According to r2SCAN+U, Np3CoRb2O12 (P1) has a cell volume per atom of 17.4 Å3/atom.
According to r2SCAN+rVV10, In3P (R-3m) has a cell volume per atom of 24.1 Å3/atom.
According to DFT (r2SCAN), Ga2Rh4NiCo (P4/mmm) has a cell volume per atom of 13.1 Å3/atom.
According to DFT (r2SCAN), YCo6Ge6 (Immm) has a cell volume per atom of 13.3 Å3/atom.
According to DFT (r2SCAN), Mg7CuO8 (P4/mmm) has a cell volume per atom of 9.3 Å3/atom.
At the DFT (r2SCAN) level, Ca2Ir2In (Immm) shows a cell volume per atom of 22.0 Å3/atom.
According to r2SCAN+rVV10, Ba4MnAs4 (P42/nmc) has a cell volume per atom of 33.4 Å3/atom.
At the DFT (r2SCAN) level, Rh2NiFe3 (Cmmm) shows a cell volume per atom of 12.8 Å3/atom.
According to DFT (r2SCAN), In2Au8Ge (Immm) has a cell volume per atom of 19.1 Å3/atom.
At the DFT (r2SCAN) level, CeAgRbF6 (P312) shows a cell volume per atom of 21.4 Å3/atom.
At the DFT (r2SCAN) level, PuTl2Rb3O6 (C2/m) shows a cell volume per atom of 20.0 Å3/atom.
According to DFT (r2SCAN), MgCo3B2 (P6422) has a cell volume per atom of 9.8 Å3/atom.